bare RuAl (110) substrate, surface Ru atom (bonded to 6 Al and 4 Ru, and to Br of the adsorbate; 0.1 Å above the adsorbate-free surface's top heavy atom; one of 2 alike) beside reacted HBr (split into Br (on Al and Ru) and H (on Ru)), adsorbate coverage of 1.00 per nm²
functional: r²SCAN ΔSCF on r²SCAN+rVV10 geometries
remark: its lab check passed, but had no case like this; other products may be lower
core-level Ru 3d5/2 binding-energy shift (relative to the substrate's own line): 0.03 eV
initial-state part of the Ru 3d5/2 shift (relative to the substrate's own line): 0.16 eV
final-state (screening) part of the Ru 3d5/2 shift (relative to the substrate's own line): -0.13 eV